DFT-PBEsol run on V2GeO6 (No. 12) finished: calculated band gap = 0.00 eV